Ni₂Pd₈Ga (space group #12) by PET-OMat-S (machine-learned potential) (remark: without LO-TO splitting) → highest-frequency Γ mode without LO–TO splitting 210 cm⁻¹